Relaxed structures from a DFT study of interstitial O near the interface of amorphous ZrO2 on amorphous Al2O3

They can include metastable forms and reference structures, such as a clean host or a free molecule. Learned potentials proposed many of the starting structures, and made any amorphous part.

A periodic cell (Al52O159Zr40, charge -2), relaxed in HSE06:
251
Lattice="11 0 0 0 11 0 0 0 23.5601" pbc="T T T"
Al 3.276 7.133 -0.002
Zr 0.048 6.594 0.1
O 0.719 4.545 0.16
Zr 4.644 2.274 0.426
O 7.066 7.36 0.414
Zr 1.131 9.487 0.387
O 9.636 3.095 0.543
O 3.729 5.431 0.523
O 2.326 0.168 0.586
Zr 8.163 1.774 0.769
Zr 4.503 9.972 1.013
O 10.11 8.293 1.052
Zr 8.064 8.949 1.095
O 1.651 7.558 1.23
O 4.371 7.765 1.378
O 8.596 10.943 1.423
O 7.439 5.113 1.502
O 0.91 1.976 1.708
Zr 5.356 5.805 1.831
O 6.313 9.833 1.764
O 4.327 1.111 1.993
O 5.03 3.694 1.976
O 10.262 5.881 2.098
Zr 0.046 3.862 2.166
O 0.804 9.812 2.388
O 6.959 1.635 2.487
O 3.365 9.863 2.668
Zr 2.137 0.6 2.773
Zr 10.688 8.046 3.043
O 8.521 8.976 3.127
O 1.618 4.336 3.16
Zr 3.023 7.926 3.224
Zr 8.292 5.383 3.307
O 6.687 6.754 3.328
O 3.971 6.137 3.362
Zr 7.43 10.847 3.443
O 9.507 3.644 3.534
Zr 5.229 2.398 3.565
O 1.308 7.101 3.898
O 9.122 0.752 4.138
O 3.368 1.55 4.159
O 6.971 3.954 4.152
O 9.423 6.962 4.352
O 1.028 0.751 4.463
O 6.104 9.607 4.471
Zr 2.728 5.002 4.65
O 4.455 3.908 4.696
Zr 7.508 7.992 4.844
O 6.58 1.417 4.972
Zr 8.399 2.527 4.961
O 10.922 8.97 4.95
O 3.538 8.432 5.099
Zr 10.424 10.851 5.503
O 8.511 9.719 5.649
O 1.9 3.41 5.713
O 7.534 6.029 5.659
Zr 2.366 1.406 5.984
Zr 5.894 4.747 5.965
Zr 10.955 7.184 6.064
O 10.023 1.924 6.242
O 1.666 5.949 6.179
Zr 4.829 9.478 6.163
O 10.293 5.19 6.289
O 4.173 0.446 6.415
O 4.197 5.889 6.48
O 7.787 3.543 6.608
O 6.556 8.365 6.642
O 1.295 10.871 6.756
O 5.004 3.258 7.192
Zr 0.804 4.147 7.261
Zr 8.561 5.322 7.441
O 1.174 8.119 7.437
O 9.441 7.37 7.532
Zr 5.764 1.426 7.634
Zr 7.859 9.734 7.577
O 9.954 10.487 7.593
O 7.799 0.845 7.681
Zr 2.921 6.915 7.698
O 1.576 2.301 7.949
O 6.495 5.331 7.921
O 3.816 8.74 7.954
O 5.866 10.35 7.983
Zr 9.636 1.609 8.25
O 10.06 3.728 8.413
Zr 0.783 9.897 8.457
O 1.583 5.478 8.572
Zr 5.194 4.295 9.024
O 4.157 1.085 9.093
O 6.269 2.524 9.297
O 8.655 5.676 9.434
O 4.166 6.091 9.479
O 8.37 9.231 9.485
O 0.066 0.743 9.551
O 3.318 3.622 9.589
Zr 4.345 10.047 9.575
O 2.252 10.504 9.734
Zr 2.221 1.826 9.881
Zr 9.474 7.453 9.973
O 0.104 8.678 10.002
O 8.988 2.112 10.077
O 5.756 8.523 10.212
O 2.344 7.382 10.337
Zr 2.314 5.272 10.471
Zr 9.5 4.071 10.584
O 1.112 3.648 10.721
O 5.805 10.976 10.784
Zr 5.457 1.938 11.09
O 5.378 4.088 11.114
O 10.558 5.98 11.121
Zr 4.453 7.341 11.183
Zr 7.281 9.634 11.21
O 3.633 9.178 11.441
Zr 10.175 0.902 11.484
O 3.567 1.698 11.59
Zr 1.524 8.915 11.607
O 8.482 7.875 11.654
O 8.001 4.349 11.752
O 8.207 0.346 11.924
O 1.213 1.427 11.898
O 10.178 2.848 12.155
O 3.241 5.897 12.245
O 6.146 6.575 12.235
O 10.908 10.071 12.238
Al 6.419 4.825 12.267
Al 0.881 3.21 12.459
O 6.33 2.102 12.894
Al 10.725 6.21 12.892
O 1.064 7.453 12.965
Al 2.63 1.221 13.086
O 6.884 9.098 13.118
Al 7.534 7.326 13.183
O 0.664 4.781 13.304
O 2.063 10.403 13.393
Al 8.04 1.337 13.479
O 8.988 6.085 13.534
O 9.853 0.771 13.739
O 2.117 2.875 13.759
Al 2.764 6.588 13.86
O 4.107 0.634 13.975
O 6.575 4.617 14.022
O 3.64 8.16 14.046
Al 0.273 10.586 14.024
O 8.666 2.817 14.287
Al 8.323 4.534 14.292
Al 5.518 1.545 14.405
Al 3.513 9.947 14.457
O 6.931 0.505 14.642
O 4.366 5.887 14.713
Al 6.818 9.737 14.779
O 6.854 7.401 14.945
Al 1.503 4.165 14.966
Al 10.19 2.031 15.087
O 0.774 1.008 15.207
O 1.824 5.985 15.24
Al 4.99 7.555 15.194
Al 5.378 4.64 15.34
O 5.166 9.53 15.424
O 10.96 9.463 15.352
O 5.168 2.865 15.543
O 10.863 3.676 15.58
O 8.253 9.398 15.671
O 9.966 6.751 15.918
O 8.368 4.834 16.036
O 2.848 10.332 16.038
O 9.33 1.16 16.34
Al 8.456 7.737 16.368
O 2.47 4.055 16.535
Al 0.07 8.059 16.473
Al 10.129 5.02 16.607
Al 1.491 0.314 16.683
Al 9.509 10.281 16.701
O 4.504 7.417 16.868
O 5.777 4.876 17.117
Al 2.154 5.926 17.098
Al 4.319 10.209 17.152
O 5.061 0.768 17.327
Al 5.349 2.429 17.308
O 1.636 7.751 17.292
O 9.704 8.634 17.454
O 7.098 2.744 17.635
Al 7.553 4.549 17.563
O 0.503 5.523 17.618
Al 8.399 1.55 17.736
O 7.425 7.154 17.708
O 0.061 10.787 17.657
O 2.281 1.413 17.831
Al 2.398 3.145 18.022
Al 5.731 7.683 18.022
O 8.15 10.834 17.994
O 9.497 4.28 18.171
O 5.602 9.411 18.233
O 2.929 10.027 18.44
O 4.229 3.253 18.535
Al 4.826 5.105 18.681
O 3.128 5.623 18.671
Al 2.051 8.566 18.791
Al 6.989 10.116 19.041
O 1.069 3.511 19.173
O 9.076 1.991 19.294
O 7.549 5.042 19.292
Al 10.984 5.038 19.274
O 5.511 6.67 19.427
Al 10.777 10.517 19.37
Al 2.682 0.445 19.506
Al 7.931 6.852 19.524
O 0.515 8.938 19.632
Al 8.754 3.746 19.779
O 9.644 6.69 19.767
O 7.59 8.69 19.866
O 0.953 0.58 20.08
O 0.978 6.204 20.216
O 2.926 7.96 20.186
O 6.694 0.357 20.332
O 2.789 2.03 20.338
O 5.3 4.458 20.418
Al 1.028 2.318 20.479
Al 3.967 3.253 20.535
O 9.466 10.741 20.531
Al 10.917 7.567 20.553
Al 8.258 1.223 20.703
Al 2.649 6.221 20.741
O 10.171 4.132 20.789
O 3.764 10.622 20.777
O 7.756 2.964 21.03
Al 5.683 6.063 21.207
O 2.934 4.49 21.331
O 7.31 6.825 21.39
Al 3.924 8.844 21.373
Al 5.268 0.261 21.473
O 5.018 2.236 21.586
Al 7.198 8.582 21.583
Al 6.343 3.43 21.848
O 5.625 9.328 21.79
O 4.306 6.966 21.893
O 0.491 2.447 22.17
O 0.029 8.117 22.26
Al 9.568 10.585 22.277
O 8.528 0.995 22.466
Al 10.329 3.862 22.588
O 6.265 5.017 22.632
O 1.94 6.352 22.585
O 8.401 9.311 22.631
O 9.406 5.522 22.948
O 3.09 8.942 23.04
Al 2.473 4.582 23.078
O 0.055 10.959 23.105
O 5.091 0.376 23.238
Al 7.69 5.832 23.343
Al 1.289 1.564 23.543
O 6.592 2.658 23.48
O 2.775 2.807 23.456

A periodic cell (Al52O158Zr40), relaxed in r2SCAN:
250
Lattice="11 0 0 0 11 0 0 0 23.5601" pbc="T T T"
O 0.696 4.421 0.103
Zr 0.049 6.476 0.247
Zr 1.159 9.454 0.276
O 2.348 0.13 0.428
Zr 4.586 2.243 0.438
O 3.971 5.288 0.373
O 9.591 3.026 0.507
O 6.903 7.167 0.454
Zr 8.072 1.764 0.783
Zr 4.407 9.971 0.973
O 9.77 8.011 1.081
Zr 7.891 8.817 1.071
O 4.279 7.684 1.362
O 8.474 10.887 1.359
O 7.454 4.948 1.547
O 1.292 7.699 1.525
O 0.88 1.894 1.598
O 6.18 9.746 1.79
Zr 5.401 5.731 1.86
O 4.272 1.02 1.974
O 4.985 3.62 2.036
O 10.216 5.641 2.09
Zr 10.988 3.717 2.171
O 0.529 10.014 2.201
O 6.905 1.618 2.543
O 3.133 9.78 2.561
Zr 2.016 0.575 2.735
Zr 10.655 8.23 2.934
O 1.656 4.266 3.015
O 8.465 9.015 3.12
Zr 2.971 7.844 3.203
Zr 8.354 5.345 3.35
O 3.958 6.074 3.349
O 6.729 6.726 3.309
Zr 7.387 10.798 3.386
Zr 5.161 2.337 3.619
O 9.513 3.554 3.627
O 1.222 7.034 3.965
O 3.29 1.537 4.122
O 6.974 3.962 4.215
O 8.992 0.703 4.274
O 9.456 6.99 4.298
O 0.949 0.763 4.445
O 6.104 9.65 4.498
Zr 2.691 4.888 4.571
O 4.42 3.861 4.751
O 0.011 9.071 4.827
Zr 7.505 7.965 4.867
O 3.482 8.436 5.043
Zr 8.337 2.524 5.075
O 6.446 1.517 5.169
O 1.734 3.367 5.619
Zr 10.388 10.843 5.552
O 7.561 6.03 5.708
Zr 0.142 7.162 5.779
O 8.6 9.516 5.752
Zr 2.333 1.409 5.977
Zr 5.874 4.774 5.999
O 1.721 5.867 6.136
Zr 4.786 9.46 6.156
O 10.07 1.996 6.305
O 4.161 0.439 6.367
O 10.243 5.425 6.453
O 4.24 5.957 6.482
O 6.462 8.318 6.632
O 7.769 3.546 6.734
O 1.317 10.857 6.756
O 4.925 3.273 7.215
Zr 0.734 4.141 7.234
O 1.06 8.059 7.378
Zr 5.799 1.41 7.474
O 7.818 0.796 7.586
Zr 8.485 5.375 7.602
O 9.97 10.479 7.621
Zr 2.915 6.89 7.703
Zr 7.867 9.553 7.659
O 1.647 2.361 7.941
O 8.938 7.544 7.918
O 3.719 8.771 7.945
O 6.437 5.346 7.992
O 5.854 10.345 7.987
Zr 9.549 1.625 8.27
Zr 0.777 9.859 8.434
O 10.039 3.765 8.455
O 1.573 5.451 8.545
O 4.048 1.059 9.024
Zr 5.131 4.238 9.037
O 6.225 2.436 9.255
O 4.126 6.081 9.443
O 0.059 0.801 9.545
Zr 4.336 10.068 9.546
O 8.596 5.595 9.639
O 8.469 9.531 9.643
Zr 2.244 1.805 9.845
O 3.249 3.663 9.796
O 2.207 10.457 9.819
Zr 9.425 7.522 9.968
O 0.085 8.717 10.015
O 8.956 2.198 10.146
O 5.816 8.525 10.168
O 2.323 7.439 10.264
Zr 2.16 5.349 10.497
O 0.861 3.741 10.718
Zr 9.617 4.099 10.654
O 5.772 10.979 10.808
Zr 5.556 1.936 11.13
O 5.598 4.086 11.09
O 10.633 6.1 11.127
Zr 4.5 7.311 11.106
Zr 7.284 9.708 11.25
Zr 10.179 0.903 11.467
Zr 1.57 8.989 11.53
O 3.692 9.156 11.456
O 3.651 1.697 11.587
O 8.404 7.897 11.631
O 1.254 1.485 11.882
O 8.217 0.418 12.003
O 8.23 4.494 12.201
O 3.23 5.935 12.208
O 6.155 6.589 12.25
O 10.156 2.785 12.305
Al 6.503 4.856 12.321
O 10.909 10.109 12.265
Al 0.865 3.233 12.466
Al 10.768 6.344 12.896
Al 2.689 1.28 13.045
O 6.426 2.118 12.972
O 1.137 7.529 12.979
Al 7.539 7.386 13.144
O 6.964 9.14 13.217
O 0.642 4.844 13.282
O 2.104 10.45 13.368
Al 8.114 1.399 13.556
O 2.171 2.964 13.722
O 9.092 6.38 13.722
Al 2.717 6.66 13.795
O 9.848 0.774 13.887
O 4.177 0.652 13.961
O 3.679 8.174 14.019
Al 0.298 10.633 13.992
O 6.577 4.626 14.085
Al 8.374 4.581 14.146
Al 3.605 9.945 14.328
Al 5.594 1.539 14.445
O 8.682 2.86 14.508
O 4.303 5.862 14.688
O 7.039 0.517 14.773
Al 1.547 4.268 14.919
O 6.785 7.287 14.906
Al 6.891 9.745 14.866
O 0.908 1.123 15.108
Al 10.266 2.124 15.126
O 1.779 6.094 15.217
Al 4.95 7.511 15.16
Al 5.322 4.618 15.324
O 5.232 9.5 15.436
O 10.885 9.631 15.403
O 5.148 2.839 15.562
O 10.926 3.785 15.601
O 8.274 9.16 15.798
O 2.954 10.309 15.931
O 8.42 5.193 15.963
Al 8.238 7.263 16.033
Al 1.922 0.594 16.379
O 9.995 7.044 16.356
O 9.665 1.191 16.518
O 2.562 4.168 16.468
Al 9.354 10.383 16.544
Al 0.112 8.37 16.643
Al 10.22 5.151 16.654
O 4.438 7.393 16.843
Al 2.21 6.029 17.035
O 5.813 4.899 17.078
Al 4.383 10.147 17.1
O 5.077 0.73 17.322
Al 5.392 2.392 17.304
O 1.653 7.833 17.335
O 7.158 2.794 17.55
Al 7.613 4.618 17.501
O 2.315 1.554 17.72
Al 8.477 1.635 17.723
O 0.608 5.548 17.674
O 7.45 7.149 17.655
O 10.411 9.666 17.8
O 8.008 10.94 17.775
Al 2.429 3.305 17.983
Al 5.724 7.625 17.975
O 9.476 4.272 18.066
O 5.572 9.351 18.222
O 2.888 10.109 18.328
O 4.257 3.221 18.504
Al 4.898 5.023 18.658
O 3.158 5.541 18.669
Al 2.102 8.64 18.815
Al 6.952 10.175 18.917
O 1.074 3.548 19.129
O 9.13 1.978 19.299
Al 0.063 5.1 19.331
O 7.601 5.085 19.262
Al 2.652 0.472 19.439
O 5.489 6.608 19.355
Al 10.673 10.316 19.439
Al 8.054 6.906 19.454
O 0.829 0.602 19.686
Al 8.766 3.759 19.744
O 9.795 6.765 19.704
O 7.726 8.793 19.692
O 0.684 8.941 19.87
O 3.088 7.924 20.035
O 6.686 0.38 20.239
O 2.693 2.009 20.327
Al 0.906 2.284 20.348
O 5.301 4.407 20.389
O 1.094 6.186 20.357
Al 2.849 6.145 20.453
Al 3.919 3.214 20.551
O 9.432 10.718 20.594
Al 8.247 1.218 20.693
O 10.182 4.169 20.735
Al 0.032 7.533 20.707
O 3.718 10.622 20.711
O 7.758 2.951 20.975
Al 5.826 6.03 21.11
O 7.358 6.932 21.202
O 2.936 4.514 21.312
Al 3.962 8.841 21.282
Al 5.251 0.266 21.413
Al 7.244 8.66 21.393
O 5.007 2.184 21.519
O 5.649 9.34 21.617
Al 6.335 3.393 21.8
O 4.374 6.894 21.761
O 0.404 2.356 22.053
O 0.082 8.09 22.399
Al 9.465 10.583 22.365
O 8.417 0.983 22.464
O 6.454 5.003 22.479
Al 10.313 3.819 22.557
O 8.327 9.262 22.63
O 9.411 5.471 22.931
O 1.978 6.347 22.942
O 3.158 8.848 22.961
O 0.029 10.924 23.044
Al 2.479 4.566 23.074
O 5.102 0.338 23.195
Al 1.267 1.513 23.429
O 2.739 2.766 23.372
Al 3.557 7.015 23.389
O 6.516 2.676 23.465
Al 7.736 5.689 23.467

A periodic cell (Al104O317Zr80), relaxed in HSE06:
501
Lattice="11 11 0 -11 11 0 0 0 23.5601" pbc="T T T"
O 0.726 4.519 0.122
Zr 0.015 6.545 0.21
O 0.74 15.534 0.173
Zr 0.039 17.56 0.225
Zr 1.143 9.504 0.298
Zr -6.364 13.222 0.405
Zr 4.658 13.232 0.449
Zr 1.133 20.479 0.363
O -1.374 3.056 0.526
O 3.866 5.387 0.496
O -4.039 7.211 0.507
O 6.984 7.233 0.481
O -8.676 11.147 0.527
O 2.345 11.153 0.534
O -1.37 14.091 0.548
O 3.877 16.392 0.526
Zr -2.873 12.808 0.81
Zr 8.125 12.753 0.782
Zr -3.088 8.891 1.048
O -2.251 10.883 0.969
O -1.174 8.095 1.056
Zr 7.96 8.891 1.083
Zr -6.545 10 1.064
Zr 4.441 10.009 1.074
O -1.093 19.164 1.078
O 1.338 7.677 1.433
O 8.537 10.9 1.367
O 4.314 7.744 1.452
O -6.652 7.754 1.451
O 1.39 18.639 1.468
O 0.883 1.932 1.647
O -3.568 4.979 1.573
O -3.563 15.993 1.577
O 0.903 12.962 1.672
O 6.238 9.799 1.8
O -4.707 9.892 1.804
Zr 5.399 5.742 1.915
Zr -5.607 5.758 1.934
O -6.671 12.031 1.977
O 4.3 12.031 2
O -5.988 14.619 2.022
O 5.009 14.633 2.031
O -0.811 5.691 2.08
O -0.789 16.763 2.125
Zr -0.001 3.776 2.169
O 0.583 9.988 2.241
Zr 0.044 14.821 2.203
O 0.618 20.944 2.307
O -4.019 12.516 2.526
O 6.907 12.59 2.48
O -7.794 9.816 2.653
O 3.185 9.806 2.684
Zr -8.952 11.589 2.754
Zr 2.062 11.608 2.767
Zr -0.357 8.259 2.93
Zr -0.336 19.148 3.015
O 1.635 4.305 3.068
O 8.449 8.982 3.126
O -2.524 9.07 3.092
O 1.633 15.342 3.151
Zr -2.642 5.351 3.336
Zr 2.996 7.87 3.281
Zr 2.964 18.875 3.273
O 3.943 6.076 3.382
O -4.285 6.715 3.358
O 6.683 6.697 3.359
Zr -2.655 16.353 3.375
O 3.947 17.101 3.402
Zr 7.406 10.815 3.465
O -1.473 3.604 3.618
Zr -3.644 10.766 3.606
Zr -5.785 13.31 3.563
Zr 5.203 13.345 3.602
O -1.476 14.598 3.591
O 1.191 7.165 3.927
O 1.208 18.133 4.01
O 9.085 11.766 4.141
O -7.688 12.557 4.11
O 3.314 12.557 4.135
O -1.916 11.735 4.16
O -4.01 14.904 4.181
O 6.982 14.95 4.209
O -1.575 7.003 4.299
O -1.592 17.986 4.343
O -4.974 9.526 4.483
O 6.043 9.569 4.475
O -10.007 11.745 4.467
O 0.994 11.745 4.475
Zr 2.764 4.814 4.587
O -6.512 14.805 4.733
Zr 2.751 15.926 4.687
O 4.47 14.854 4.763
Zr -3.505 7.936 4.87
Zr 7.487 7.966 4.857
O -0.102 9.06 4.871
O -0.125 20.016 4.94
O -4.454 12.37 5.045
O 6.557 12.395 4.994
Zr -2.612 13.502 4.993
Zr 8.349 13.524 5.019
O -7.53 8.392 5.119
O 3.484 8.34 5.162
Zr -0.617 10.867 5.528
Zr 10.379 10.872 5.501
O -2.573 9.706 5.648
O 8.448 9.73 5.628
O 1.789 3.344 5.659
O -3.46 6.022 5.731
O 1.848 14.363 5.694
O -3.443 16.989 5.68
Zr 0.154 7.171 5.766
O 1.744 5.873 6.047
Zr -8.64 12.375 5.975
Zr 2.354 12.377 5.989
Zr -5.067 15.689 5.99
Zr 5.886 15.733 6.038
Zr -0.002 18.149 5.97
Zr -6.212 9.412 6.19
Zr 4.811 9.453 6.165
O 1.663 16.896 6.178
O -1.001 1.946 6.276
O -6.814 11.395 6.317
O 4.175 11.415 6.343
O -0.973 12.927 6.282
O -0.736 16.2 6.289
O -0.722 5.443 6.459
O 4.264 5.847 6.479
O 4.183 16.867 6.488
O -4.506 8.293 6.633
O 6.536 8.336 6.648
O -3.207 3.563 6.684
O -3.226 14.49 6.653
O 1.302 10.849 6.776
O -9.711 10.874 6.769
Zr 0.764 4.162 7.229
O -6.028 14.219 7.209
Zr 0.761 15.111 7.242
O 1.087 8.044 7.348
O 4.956 14.231 7.257
O 1.119 19.088 7.412
Zr -5.236 12.353 7.545
Zr -2.439 16.288 7.51
Zr -2.506 5.372 7.565
Zr 2.964 6.874 7.594
Zr -3.137 9.554 7.635
Zr 7.824 9.736 7.566
O -1.061 10.432 7.57
O 9.908 10.49 7.561
O -1.612 18.323 7.639
O -3.217 11.78 7.676
O 7.744 11.848 7.701
Zr 5.691 12.377 7.656
Zr 2.879 17.878 7.719
O 1.588 2.343 7.926
O -2.055 7.564 7.873
O -4.561 5.278 8.021
O -7.227 8.707 7.969
O 3.756 8.72 7.961
O -5.152 10.291 7.976
O 5.817 10.31 7.977
O 1.601 13.308 7.954
O -4.5 16.267 7.964
Zr -1.444 1.653 8.265
Zr -1.46 12.583 8.258
O -0.94 3.763 8.408
Zr 0.744 9.83 8.425
O -0.971 14.728 8.413
Zr 0.716 20.882 8.425
O 1.65 5.467 8.483
O 1.564 16.424 8.558
O -6.985 11.988 8.9
O 3.977 11.977 8.963
Zr -5.841 15.232 9.023
Zr 5.132 15.198 9.104
O -4.816 13.408 9.277
O 6.136 13.386 9.372
O -0.027 0.741 9.518
O 4.142 6.072 9.453
O 8.367 9.288 9.471
Zr -6.684 10.031 9.543
O 0.009 11.724 9.524
O -2.372 16.591 9.539
O 4.118 17.027 9.476
O -2.378 5.6 9.585
O -2.564 9.496 9.627
Zr 4.29 10.013 9.587
O 3.27 3.63 9.722
O -8.818 10.441 9.765
O 2.171 10.391 9.819
Zr -8.73 12.778 9.773
Zr 2.226 12.783 9.843
O 3.238 14.621 9.796
Zr -1.536 18.453 9.871
Zr -1.604 7.523 9.959
O 0.079 8.666 10.002
O 0.059 19.714 10.007
O -2.025 2.237 10.124
O -2.04 13.182 10.109
O -5.218 8.526 10.186
O 5.754 8.509 10.21
O 2.305 18.403 10.222
Zr 2.227 5.319 10.444
O 2.316 7.384 10.371
Zr 2.155 16.33 10.501
O 0.865 3.794 10.646
Zr -1.378 4.121 10.637
Zr -1.382 15.076 10.609
O -5.227 10.982 10.736
O 5.772 10.957 10.749
O 0.866 14.704 10.672
O -0.429 6.111 11.137
Zr -6.531 7.294 11.088
Zr 4.466 7.291 11.147
O -5.397 15.062 11.074
O -0.356 17.066 11.066
Zr 7.282 9.649 11.174
Zr -3.746 9.691 11.232
Zr -5.397 12.921 11.159
O 5.567 15.025 11.161
Zr 5.552 12.882 11.302
O -7.362 9.13 11.42
Zr -0.839 11.877 11.446
Zr -0.841 0.92 11.479
O 3.65 9.137 11.481
O -7.313 12.651 11.461
O -2.551 18.857 11.548
Zr 1.538 19.979 11.513
O -2.624 7.896 11.62
Zr 1.535 8.941 11.558
O 3.63 12.619 11.573
O 1.286 1.486 11.724
O 1.238 12.439 11.835
O 8.18 11.396 11.914
O -2.803 11.409 11.973
O -2.758 15.495 12.121
O -2.773 4.48 12.156
O 3.264 5.838 12.206
O -4.86 6.588 12.206
O 6.169 6.575 12.222
O -0.853 13.772 12.231
O 3.212 16.976 12.204
O -0.8 2.795 12.265
Al -4.489 4.867 12.311
O -0.116 10.084 12.253
Al -4.476 15.846 12.287
O -0.05 21.156 12.253
Al 0.903 3.222 12.36
Al 0.851 14.193 12.418
Al -0.221 17.313 12.839
Al -0.23 6.296 12.891
Al -8.281 12.245 12.912
O 1.109 18.526 12.932
O -4.542 13.142 12.978
Al -3.489 7.379 13.134
O 1.138 7.464 13.059
O 7.024 9.104 13.132
Al 2.67 12.231 13.054
O 6.343 13.006 13.111
Al -3.412 18.356 13.08
O 0.685 4.807 13.245
O -4.074 9.136 13.187
O 0.667 15.82 13.205
O 2.044 10.404 13.384
O -8.899 10.513 13.389
Al -2.88 12.399 13.529
O 2.205 2.906 13.559
Al 8.024 12.327 13.559
O -1.908 6.353 13.713
O 2.099 13.887 13.692
O -1.883 17.339 13.664
Al 2.753 6.519 13.8
O -6.758 11.668 13.823
O -1.134 11.812 13.819
O 9.797 11.766 13.815
Al 2.7 17.689 13.804
O 3.616 8.097 14.039
Al 0.263 10.649 13.989
O 4.128 11.585 13.967
O -4.372 15.635 14.048
Al 0.306 21.686 14.035
Al -2.613 4.572 14.131
O -4.391 4.702 14.065
O -7.441 8.252 14.115
Al -2.585 15.59 14.117
O -2.385 2.834 14.445
Al 3.538 9.895 14.353
Al -7.441 10.054 14.427
Al -5.377 12.526 14.433
O -2.308 13.871 14.437
O 4.307 16.921 14.642
O 4.38 5.826 14.701
O -3.945 11.479 14.735
Al 5.516 12.352 14.739
Al 6.902 9.623 14.82
Al -4.183 9.701 14.849
O 7.064 11.387 14.772
Al 1.494 4.055 14.854
O -4.238 7.344 14.9
O 6.812 7.337 14.876
Al 1.526 15.223 14.881
O 0.822 1.202 15.072
Al -0.813 2.119 15.062
Al -0.733 13.142 15.092
Al 4.951 7.5 15.153
Al -6.111 7.565 15.178
O 0.851 12.048 15.203
O 1.766 17.05 15.185
O 1.937 5.797 15.268
O 5.205 9.453 15.346
O -0.345 9.609 15.318
Al -5.577 15.596 15.321
Al 5.334 15.68 15.283
O -5.844 9.538 15.449
O -0.166 20.627 15.374
O -0.2 3.82 15.495
O 5.148 13.936 15.49
O -0.126 14.816 15.535
O -5.772 13.81 15.588
O 8.261 9.142 15.832
O -2.822 9.168 15.841
O -2.571 5.239 15.975
Al -2.771 7.284 16.047
O 2.898 10.258 15.965
O -7.967 10.799 15.957
O -2.581 16.214 15.958
Al -2.769 18.288 16.072
O 2.35 3.172 16.194
Al -8.859 12.319 16.232
O -0.968 7.125 16.373
Al -1.782 10.471 16.43
O -1.46 12.252 16.424
O 2.495 15.051 16.384
O -1.011 18.06 16.365
Al 0.237 8.411 16.47
Al 9.35 10.393 16.521
O 9.602 12.204 16.466
Al -0.79 5.149 16.627
Al 1.748 11.439 16.573
Al -0.789 16.168 16.638
Al 0.111 19.405 16.65
O 5.143 11.802 16.746
O -6.573 7.352 16.844
O 4.439 7.445 16.833
Al 2.191 6.144 17.011
Al 4.415 10.183 17.011
Al 2.192 16.97 17.001
O -5.144 15.886 17.066
O 5.809 15.902 17.062
Al -6.674 10.28 17.171
Al 5.405 13.474 17.205
O 1.696 7.824 17.312
O 1.648 18.813 17.33
Al -5.523 13.391 17.357
Al -3.408 4.652 17.501
O 0.724 10.065 17.477
O -5.741 11.722 17.458
O 7.172 13.817 17.503
Al -3.366 15.635 17.508
O 0.654 5.473 17.583
O -3.787 13.826 17.584
O -3.576 7.129 17.653
Al 8.47 12.649 17.709
O 0.593 16.522 17.656
O -3.593 18.163 17.679
O -2.988 10.963 17.784
O 8.018 10.962 17.798
O 2.346 12.524 17.794
Al -2.497 12.656 17.755
O -0.618 20.677 17.791
O -0.655 10.192 17.886
O -8.579 12.51 17.942
Al 2.508 3.342 17.988
Al -5.307 7.627 17.972
Al 5.691 7.671 17.993
Al 2.479 14.354 17.991
O -1.482 4.317 18.087
O 3.17 5.162 18.078
O 5.637 9.437 18.143
O -1.524 15.28 18.073
O -5.451 9.344 18.187
O -8.041 10.024 18.395
O 3.095 10.121 18.414
O 4.339 14.144 18.496
O 3.118 16.338 18.473
Al 4.881 4.993 18.615
O -6.639 14.155 18.574
Al 4.851 16.028 18.638
Al 2.07 8.743 18.811
Al 2.135 19.571 18.839
Al -4.118 10.227 18.877
Al 7.01 10.174 18.944
O 1.078 14.529 19.147
O 1.131 3.542 19.157
O -1.897 2.019 19.285
Al 0.095 5.048 19.274
O -3.407 5.086 19.255
O 5.313 6.615 19.331
O -1.834 12.97 19.325
O -3.411 16.116 19.254
Al 0.087 16.065 19.315
O -5.579 6.613 19.352
Al -2.98 6.918 19.436
Al -8.354 11.47 19.441
Al -0.306 21.33 19.412
Al 2.695 11.534 19.458
Al -2.959 17.907 19.458
O -3.292 8.837 19.642
Al -2.222 3.792 19.749
O -1.247 6.766 19.66
O 7.718 8.784 19.719
Al -0.336 10.466 19.694
Al -2.237 14.777 19.742
O -1.235 17.766 19.706
O 0.558 8.959 19.779
O -10.17 11.6 19.767
O 0.669 19.925 19.828
O 0.905 11.634 19.875
O 2.946 7.983 20.168
O 6.682 11.406 20.241
O 3.013 18.889 20.19
O 1.087 6.209 20.258
O -4.331 11.396 20.254
Al 0.962 2.285 20.39
O 2.754 13.068 20.362
Al 0.982 13.346 20.434
O -5.73 15.444 20.41
O 5.306 15.429 20.397
O 1.062 17.165 20.358
O -8.284 12.992 20.454
Al -0.026 7.535 20.634
O 9.431 10.737 20.562
Al -7.08 14.226 20.588
Al 3.96 14.26 20.598
O -0.795 4.186 20.741
Al -2.77 12.244 20.705
Al 8.256 12.247 20.686
Al 0.007 18.535 20.667
O -7.296 10.631 20.757
O 3.712 10.687 20.795
O -1.604 10.78 20.785
O -0.83 15.165 20.765
O -3.316 13.983 20.891
Al 2.662 6.339 21.031
O 7.79 13.984 21.003
Al 2.699 17.265 20.993
Al -5.215 6.067 21.109
Al 5.739 6.055 21.109
O -3.683 6.968 21.164
O -3.722 17.932 21.175
Al -3.758 8.707 21.34
Al -7.055 8.884 21.343
Al 3.932 8.923 21.337
O 2.944 4.551 21.369
Al 7.229 8.656 21.417
Al -5.755 11.264 21.423
Al 5.272 11.288 21.449
O 2.972 15.515 21.421
O -5.358 9.358 21.609
O 5.644 9.365 21.61
O -5.994 13.229 21.612
O 5.033 13.222 21.592
Al -4.657 14.435 21.826
Al 6.37 14.43 21.827
O -6.608 6.931 21.884
O 4.348 6.961 21.858
O 0.436 2.399 22.103
O 0.486 13.454 22.139
O 0.085 8.059 22.341
Al 9.49 10.589 22.327
O 0.081 19.081 22.368
O -4.573 5.046 22.505
O 8.445 11.991 22.458
O -2.615 12.178 22.462
O -4.599 16.049 22.523
Al -0.672 3.846 22.564
O -2.717 9.276 22.606
O 8.345 9.274 22.614
Al -0.661 14.866 22.593
Al -1.655 10.717 22.658
O 2.023 6.411 22.768
O 2.043 17.401 22.771
O -1.603 5.49 22.947
O 3.159 8.908 23.046
O 0.071 10.972 23.041
O -1.59 16.509 22.968
Al 2.502 4.563 23.138
O -7.833 8.898 23.058
O 0.034 21.921 23.065
O -5.918 11.324 23.209
O 5.113 11.331 23.234
Al 2.518 15.568 23.175
Al 1.274 1.541 23.479
O 2.769 2.79 23.45
Al -3.28 5.717 23.493
Al 3.526 7.105 23.516
Al 1.284 12.548 23.507
O -4.444 13.72 23.505
O 6.574 13.694 23.483
O 2.795 13.789 23.481
Al -3.28 16.721 23.49
Al 3.546 18.102 23.514
